Compound	Case	Method	Remark	Gibbs free energy of the product complex relative to the separated reactants at 25 °C [kJ mol⁻¹]
the aqueous cleavage of the Ge-O bond of Ge(OH)3-OGe(OH)3 (a cluster model of GeO2) by H3PO4	2 further explicit waters, etchant at 1 mol/L, associative path	r2SCAN-D4/SMD//B3LYP-D4	this method missed its lab check	1.6
aqueous reaction of water with the SiO2 model cluster Si(OH)F2-OSiH3 that breaks the Si–O bond	6 further explicit waters, in pure water, associative path	r2SCAN-D4/SMD//B3LYP-D4	this method missed its lab check	7.7